Q: What does DFT (LDA) give for Sr2HfZrO6 (I4/m, no. 87) (-1.5% biaxial strain in the (001) plane)?
A: The theoretical minimum direct energy gap is 3.789 eV.

Task: estimate the DFT (LDA) result for NbReS2Se2 (P-6m2, no. 187).
Answer: electronic density of states near the Fermi level (within about 0.2 eV) 0.716 states/eV per atom

Task: estimate the DFT-PBEsol result for Sn3GeO8 (C2/m, no. 12) (+3% biaxial strain in the (001) plane, other dimensions held) (remark: doubtful: the gap is so narrow that the bands may be inverted).
Answer: average electron effective mass 0.13 mₑ

Q: What does DFT-PBEsol give for MgCd2ZnTe4 (P3m1)?
A: The minimum optical phonon frequency ω_min at the Γ point (imaginary modes negative) is 23.55 cm-1.

Task: estimate the DFT-PBE result for Sn3Ge5 (P3m1, no. 156) (+1% uniaxial strain along [1-100]).
Answer: a-axis length 4.336 Å, c lattice constant 28.23 Å, theoretical density 5.232 g/cc, average distance from each atom to its closest neighbor 2.596 Å, shortest Sn–neighbor distance in the first coordination shell 2.659 Å and maximum distance from Sn to its first-shell neighbors 2.861 Å

Q: What does r2SCAN+D3(BJ) give for Hf2S2SeTe (Cm, no. 8) (+2.25% shear strain between [010] and [100]) (remark: doubtful: the cells may differ in a second way, such as a distortion that only some of them made, so their differences needn't come from the stated change)?
A: The electronic density of states near the Fermi level (within about 0.4 eV) is 0.136 states/eV per atom, the energy relative to the unstrained structure is 0.088 meV atom⁻¹ and the σ_shear is 0.291 GPa.

Q: What does DFT (r2SCAN) give for MgCd (Pm-3m)?
A: The electronic density of states near the Fermi level (within about 0.2 eV) is 0.311 states/eV per atom and the average Fermi velocity is 12.88 10⁵ m/s.

Q: What does LDA (VWN) give for TiPBr (P3m1, no. 156) (-1.5% biaxial strain in the (0001) plane, other dimensions held)?
A: The theoretical minimum direct energy gap is 1.091 eV.

Task: estimate the GW (G0W0 from PBEsol) result for TiPtSi (F-43m, no. 216) (-1.6% biaxial strain in the (001) plane).
Answer: theoretical band gap 1.20 eV

Q: What does PBE+D3(BJ) give for MgI2O6 (P3, no. 143) (-1.6% biaxial strain in the (0001) plane)?
A: The energy relative to the unstrained structure is 2.856 meV atom⁻¹ and the direction-averaged in-plane stress σip (positive for tension) is -1.908 GPa.

Q: What does SevenNet-0 (machine-learned potential) give for Ge2SeTe (Cm, no. 8) (+0.75% uniaxial strain along [010])?
A: The energy relative to the unstrained structure is 0.223 meV atom⁻¹ and the uniaxial stress (tension positive) is 0.353 GPa.

Q: What does MACE-MPA-0 (machine-learned potential) give for Hg2BiBr (R-3m, no. 166)?
A: The average volume per atom is 30.8 Å3/atom.